Simulation summary

formula & symmetry & case & functional & remark & result \\
\hline
MgO8Pt3 & R-3m & point defect Pt(Mg) (q = 0), 48-atom cell & r2SCAN+D3(BJ) & - & average outward displacement of the defect's nearest neighbors -0.083 Å; max. displacement of host atoms 0.087 Å \\
TiCl2 & R3m & sheet, 4 layers & r2SCAN+rVV10 & doubtful & VBM depth below vacuum 4.39 eV \\